{"formula": "BiAsS3", "sg": "Pnma", "xc": "DD-r2SCANH with spin-orbit coupling", "DD-r2SCANH minimum direct gap minus fundamental gap [eV]": 0.01}